Formula	Space group	Case	Functional	Remark	Result	observed
Rh3Zn	P4/mmm	on the lattice of Cu3Zn	DFT-r2SCAN	-	D(E) averaged from about 0.2 eV below to about 0.2 eV above E_F 0.948 states/eV per atom; ⟨v_F⟩ 3.662 10⁵ m/s; Drude plasma energy ħω_p averaged over directions 6.547 eV; Drude ħω_p (ab-plane component) 7.093 eV; unscreened plasma frequency along c 5.287 eV; ρ_0λ averaged over transport directions 6.379 10⁻¹⁶ Ω m²	-
tetragonal Ir3Ga2Al	P4/mmm	-	DFT-HSE06	-	D(E) averaged from about 0.2 eV below to about 0.2 eV above E_F 0.180 states/eV per atom; modulus of rigidity (Hill average) 96.75 GPa; E_Hill 257.2 GPa; c11 393.5 GPa; c12 178.1 GPa; c13 187.5 GPa	-
cubic Sc2AgSn	Fm-3m	in the unit cell of Y2AgSn	DFT (LDA)	-	D(E) averaged from about 0.2 eV below to about 0.2 eV above E_F 1.205 states/eV per atom; ⟨v_F⟩ 1.806 10⁵ m/s	-
tetragonal AsSbOS2	P4/nmm	-	rMS-RPBEl	-	D(E) averaged from about 0.2 eV below to about 0.2 eV above E_F 0.041 states/eV per atom	-
Ti6Si2P	P-62m	-	DFT-r2SCAN	-	D(E) averaged from about 0.2 eV below to about 0.2 eV above E_F 0.369 states/eV per atom	-
monoclinic AgGeSeS2	C2/m	ε_biax = -1.5% in the (001) plane	HSE12s	-	D(E) averaged from about 0.2 eV below to about 0.2 eV above E_F 0.515 states/eV per atom	-
Ti2TaSi3	Pmmm	-	HSE12s	-	D(E) averaged from about 0.2 eV below to about 0.2 eV above E_F 0.461 states/eV per atom	-
cubic Sc2IrCu	Fm-3m	-	DFT (LDA)	-	D(E) averaged from about 0.2 eV below to about 0.2 eV above E_F 0.579 states/eV per atom; ⟨v_F⟩ 4.839 10⁵ m/s	-
WC-type zirconium monotelluride	-	+1.5% strain along [11-20], no Poisson relaxation	WC	-	D(E) averaged from about 0.2 eV below to about 0.2 eV above E_F 0.175 states/eV per atom; ⟨v_F⟩ 2.525 10⁵ m/s; ΔE vs. the undeformed cell 2.202 meV/atom; uniaxial stress (+ tensile, − compressive) 1.982 GPa	-
L10 manganese aluminum	-	ε_biax = -0.8% in the (110) plane	DFT-HSE06	-	D(E) averaged from about 0.2 eV below to about 0.2 eV above E_F 0.328 states/eV per atom; electron spin polarization in an energy window around E_F -43.43 %; maximum local spin moment 3.907 Bohr magnetons	unstrained MnAl (τ, P4/mmm): ordered moment = 1.94 μB (for Mn)
Au4Si	Im-3m	-	r²SCAN+SOC	-	D(E) averaged from about 0.2 eV below to about 0.2 eV above E_F 0.270 states/eV per atom	-
MoAgGa2	P4/mmm	-	DFT-PBEsol	-	D(E) averaged from about 0.2 eV below to about 0.2 eV above E_F 0.553 states/eV per atom; modulus of rigidity (Hill average) 60.79 GPa; E_Hill 161.4 GPa; c11 221.8 GPa; c12 113.1 GPa; c13 133.0 GPa	-
tetragonal ZrWAg	P4/nmm	-	WC	-	D(E) averaged from about 0.2 eV below to about 0.2 eV above E_F 0.643 states/eV per atom	-
tetragonal CoAgSn4	P4/mmm	in the unit cell of CoCuSn4	DFT-r2SCAN	-	D(E) averaged from about 0.2 eV below to about 0.2 eV above E_F 0.391 states/eV per atom	-
rhombohedral CdIrF6	R-3	-	DFT (LDA)	-	D(E) averaged from about 0.2 eV below to about 0.2 eV above E_F 0.873 states/eV per atom; electron spin polarization in an energy window around E_F -92.15 %; maximum local spin moment 0.664 Bohr magnetons	-
cubic MgHf3N	Pm-3m	-	DFT-HSE06	-	D(E) averaged from about 0.2 eV below to about 0.2 eV above E_F 0.428 states/eV per atom	-
orthorhombic TaNb3Ni2	Fmm2	-	BEEF-vdW	-	D(E) averaged from about 0.2 eV below to about 0.2 eV above E_F 1.180 states/eV per atom	-
orthorhombic Rh4AgLi	Pmmm	-	v2-sregTM	-	D(E) averaged from about 0.2 eV below to about 0.2 eV above E_F 1.147 states/eV per atom	-
cubic Na2Rh	Fm-3m	-	DFT-PBEsol	-	D(E) averaged from about 0.2 eV below to about 0.2 eV above E_F 2.079 states/eV per atom; ⟨v_F⟩ 1.193 10⁵ m/s; electron spin polarization in an energy window around E_F -71.10 %; c11 20.74 GPa; c12 14.22 GPa; c44 -3.56 GPa	-
tetragonal AuPd	I4_1/amd	-	DFT-r2SCAN	doubtful: the average over energy may be far from the value at the Fermi level itself, and can even change the other way	D(E) averaged from about 0.2 eV below to about 0.2 eV above E_F 0.532 states/eV per atom	-
cubic Cr2Co	Fd-3m	(111) plane strained biaxially by -1.5%, remaining dimensions unchanged	DFT (LDA)	doubtful: the average over energy may be far from the value at the Fermi level itself, and can even change the other way	D(E) averaged from about 0.2 eV below to about 0.2 eV above E_F 1.013 states/eV per atom	-
NbMo2	Cmmm	on the lattice of WMo2	mBEEF	-	D(E) averaged from about 0.2 eV below to about 0.2 eV above E_F 0.509 states/eV per atom	-
CaLaAuIn	F-43m	-	vdW-DF-cx	-	D(E) averaged from about 0.2 eV below to about 0.2 eV above E_F 0.623 states/eV per atom; ⟨v_F⟩ 4.934 10⁵ m/s; modulus of rigidity (Hill average) 19.99 GPa; E_Hill 53.70 GPa; c11 71.77 GPa; c12 49.53 GPa	-
monoclinic MgAg2Al2	C2/m	-	r²SCAN+rVV10	-	D(E) averaged from about 0.2 eV below to about 0.2 eV above E_F 0.244 states/eV per atom	-
tetragonal Ba2Cu2CoO2Se2	I4/mmm	-	rVV10	-	D(E) averaged from about 0.2 eV below to about 0.2 eV above E_F 0.476 states/eV per atom; electron spin polarization in an energy window around E_F -55.85 %; maximum local spin moment 1.796 Bohr magnetons	-
MoCu3	P4/mmm	on the lattice of TaCu3	DFT-PBEsol	-	D(E) averaged from about 0.2 eV below to about 0.2 eV above E_F 0.648 states/eV per atom; ⟨v_F⟩ 4.499 10⁵ m/s; Drude plasma energy ħω_p averaged over directions 6.181 eV; Drude ħω_p (ab-plane component) 6.839 eV; unscreened plasma frequency along c 4.589 eV; ρ_0λ averaged over transport directions 7.646 10⁻¹⁶ Ω m²	-
trigonal ZrSnS2Te2	P3m1	-	rVV10	-	D(E) averaged from about 0.2 eV below to about 0.2 eV above E_F 0.281 states/eV per atom; modulus of rigidity (Hill average) 11.59 GPa; E_Hill 31.00 GPa; c11 69.75 GPa; c12 36.58 GPa; c13 20.63 GPa	-
hexagonal LaPt5	P6/mmm	-	DFT-r2SCAN	-	D(E) averaged from about 0.2 eV below to about 0.2 eV above E_F 0.606 states/eV per atom	-
TaV3In2C2	P3m1	-	DFT-r2SCAN	-	D(E) averaged from about 0.2 eV below to about 0.2 eV above E_F 0.645 states/eV per atom	-
Ca2Zn2GeSn	P-6m2	-	DFT-HSE06	-	D(E) averaged from about 0.2 eV below to about 0.2 eV above E_F 0.151 states/eV per atom; modulus of rigidity (Hill average) 37.17 GPa; E_Hill 88.57 GPa; c11 131.5 GPa; c12 40.01 GPa; c13 19.46 GPa	-
cubic TaNiSi	F-43m	ε_biax = +1% in the (001) plane	HISS	-	D(E) averaged from about 0.2 eV below to about 0.2 eV above E_F 0.452 states/eV per atom; ⟨v_F⟩ 5.629 10⁵ m/s; ΔE vs. the undeformed cell 2.491 meV/atom; ⟨σ_∥⟩ (tension positive) 2.923 GPa	-
tetragonal MnCo2Ga3	P4/mmm	ε_biax = -1.2% in the (110) plane	DFT-r2SCAN	-	D(E) averaged from about 0.2 eV below to about 0.2 eV above E_F 0.392 states/eV per atom; electron spin polarization in an energy window around E_F -20.81 %; maximum local spin moment 3.249 Bohr magnetons; ΔE vs. the undeformed cell 3.041 meV/atom; ⟨σ_∥⟩ (tension positive) -3.362 GPa	-